Q: What does DFT-r2SCAN give for CaFeO3 in Pnma?
A: The elongation of the equilibrium crystal shape is 1.04, the flatness of the equilibrium crystal shape is 1.014, the weighted surface energy γ̄ (Wulff shape) is 1.01 J/m^2, the energy of formation of a 5 nm nanocrystal is -2.189 eV per atom and the degree of sphericity of the equilibrium crystal habit is 0.92.

Q: What does DFT-r2SCAN give for Fe5Ni4 in I4/mmm?
A: The elongation of the equilibrium crystal shape is 1.04, the flatness of the equilibrium crystal shape is 1, the Wulff area ratio A<sub>hkl</sub>/A<sub>total</sub> for the dominant form is 45 %, the weighted surface energy γ̄ (Wulff shape) is 2.36 J/m^2, the energy of formation of a 5 nm nanocrystal is 0.157 eV per atom and the degree of sphericity of the equilibrium crystal habit is 0.96.

Task: estimate the r²SCAN+rVV10 result for NaAsS<sub>2</sub> in P2<sub>1</sub>/c, no. 14.
Answer: elongation of the equilibrium crystal shape 1.72, flatness of the equilibrium crystal shape 1.032, Wulff area ratio A<sub>hkl</sub>/A<sub>total</sub> for the dominant form 32 %, weighted surface energy γ̄ (Wulff shape) 0.29 J/m^2, energy of formation of a 5 nm nanocrystal -0.659 eV per atom and degree of sphericity of the equilibrium crystal habit 0.84

Q: What does r²SCAN+rVV10 give for Bi<sub>2</sub>AsS in R-3m, no. 166 (remark: with most of the surface rearranged)?
A: The elongation of the equilibrium crystal shape is 1, the flatness of the equilibrium crystal shape is 1.001, the weighted surface energy γ̄ (Wulff shape) is 0.23 J/m^2 and the energy of formation of a 5 nm nanocrystal is -0.030 eV per atom.

Task: estimate the r²SCAN+rVV10 result for Ga<sub>7</sub>AlO<sub>12</sub> in P-1, no. 2.
Answer: elongation of the equilibrium crystal shape 1.19, flatness of the equilibrium crystal shape 1.359, Wulff area ratio A<sub>hkl</sub>/A<sub>total</sub> for the dominant form 40 %, weighted surface energy γ̄ (Wulff shape) 1.18 J/m^2, energy of formation of a 5 nm nanocrystal -2.187 eV per atom and degree of sphericity of the equilibrium crystal habit 0.82

Task: estimate the DFT-r2SCAN result for Ca<sub>3</sub>Ag<sub>3</sub>SiP<sub>2</sub> in P-62m, no. 189.
Answer: elongation of the equilibrium crystal shape 1, flatness of the equilibrium crystal shape 1.02, Wulff area ratio A<sub>hkl</sub>/A<sub>total</sub> for the dominant form 28 %, weighted surface energy γ̄ (Wulff shape) 0.984 J/m^2, energy of formation of a 5 nm nanocrystal -0.590 eV per atom and degree of sphericity of the equilibrium crystal habit 0.97

Task: estimate the DFT-r2SCAN result for NaHf4N5 in Immm.
Answer: elongation of the equilibrium crystal shape 1.13, flatness of the equilibrium crystal shape 1.07, Wulff area ratio A<sub>hkl</sub>/A<sub>total</sub> for the dominant form 51.6 %, weighted surface energy γ̄ (Wulff shape) 1.44 J/m^2, energy of formation of a 5 nm nanocrystal -1.583 eV per atom and degree of sphericity of the equilibrium crystal habit 0.84

Q: What does DFT-r2SCAN give for Zr<sub>5</sub>Pb<sub>2</sub>C<sub>3</sub> in R-3m, no. 166?
A: The elongation of the equilibrium crystal shape is 1.03, the flatness of the equilibrium crystal shape is 1, the Wulff area ratio A<sub>hkl</sub>/A<sub>total</sub> for the dominant form is 37 %, the weighted surface energy γ̄ (Wulff shape) is 1.653 J/m^2, the energy of formation of a 5 nm nanocrystal is -0.621 eV per atom and the degree of sphericity of the equilibrium crystal habit is 0.92.

Task: estimate the r²SCAN+rVV10 result for Hg2GeSe4 in I-4 (remark: with most of the surface rearranged).
Answer: elongation of the equilibrium crystal shape 1, flatness of the equilibrium crystal shape 1.24, Wulff area ratio A<sub>hkl</sub>/A<sub>total</sub> for the dominant form 19 %, weighted surface energy γ̄ (Wulff shape) 0.48 J/m^2, energy of formation of a 5 nm nanocrystal -0.188 eV per atom and degree of sphericity of the equilibrium crystal habit 0.953

Task: estimate the DFT-r2SCAN result for CaGe<sub>2</sub>O<sub>5</sub> in P-1, no. 2.
Answer: elongation of the equilibrium crystal shape 1.152, flatness of the equilibrium crystal shape 1.74, Wulff area ratio A<sub>hkl</sub>/A<sub>total</sub> for the dominant form 34 %, weighted surface energy γ̄ (Wulff shape) 1.06 J/m^2, energy of formation of a 5 nm nanocrystal -2.179 eV per atom and degree of sphericity of the equilibrium crystal habit 0.86

Task: estimate the DFT-r2SCAN result for Ba<sub>2</sub>WO<sub>5</sub> in Pnma, no. 62.
Answer: elongation of the equilibrium crystal shape 1.476, flatness of the equilibrium crystal shape 1.11, Wulff area ratio A<sub>hkl</sub>/A<sub>total</sub> for the dominant form 42 %, weighted surface energy γ̄ (Wulff shape) 0.58 J/m^2, energy of formation of a 5 nm nanocrystal -2.875 eV per atom and degree of sphericity of the equilibrium crystal habit 0.89

Q: What does DFT-r2SCAN give for Sm5Tl4 in P63/mcm?
A: The elongation of the equilibrium crystal shape is 1, the flatness of the equilibrium crystal shape is 1.03, the weighted surface energy γ̄ (Wulff shape) is 0.95 J/m^2, the energy of formation of a 5 nm nanocrystal is -0.269 eV per atom and the degree of sphericity of the equilibrium crystal habit is 0.96.

Task: estimate the DFT-r2SCAN result for AgSnF<sub>6</sub> in P-1, no. 2.
Answer: elongation of the equilibrium crystal shape 1.1, flatness of the equilibrium crystal shape 1.65, Wulff area ratio A<sub>hkl</sub>/A<sub>total</sub> for the dominant form 45 %, weighted surface energy γ̄ (Wulff shape) 0.27 J/m^2, energy of formation of a 5 nm nanocrystal -2.132 eV per atom and degree of sphericity of the equilibrium crystal habit 0.792

Task: estimate the r²SCAN+rVV10 result for monoclinic copper(II) tetracyanoborate (CuB2C8N8) in C2/m.
Answer: elongation of the equilibrium crystal shape 1.23, flatness of the equilibrium crystal shape 1.33, Wulff area ratio A<sub>hkl</sub>/A<sub>total</sub> for the dominant form 52 %, weighted surface energy γ̄ (Wulff shape) 0.25 J/m^2, energy of formation of a 5 nm nanocrystal 0.354 eV per atom and degree of sphericity of the equilibrium crystal habit 0.84

Task: estimate the DFT-r2SCAN result for B2 PdCu.
Answer: elongation of the equilibrium crystal shape 1, flatness of the equilibrium crystal shape 1, weighted surface energy γ̄ (Wulff shape) 1.701 J/m^2, energy of formation of a 5 nm nanocrystal 0.054 eV per atom and degree of sphericity of the equilibrium crystal habit 0.95

Q: What does DFT-r2SCAN give for CaNiBN in P4/nmm, no. 129?
A: The elongation of the equilibrium crystal shape is 1, the flatness of the equilibrium crystal shape is 1.61, the Wulff area ratio A<sub>hkl</sub>/A<sub>total</sub> for the dominant form is 57 %, the weighted surface energy γ̄ (Wulff shape) is 1.08 J/m^2, the energy of formation of a 5 nm nanocrystal is -0.870 eV per atom and the degree of sphericity of the equilibrium crystal habit is 0.85.